First-principles data

tetragonal ZrPtIn5 (P4/mmm), neutral C_i, 28 atoms per supercell, pure elements as reference; DFT (PBEsol); defect formation energy 2.91 eV
BaAg2SnS2Se2 (C2); vdW-DF-C09 (remark: doubtful: it includes the strain energy of another functional's geometry); energy of formation -0.83 eV per atom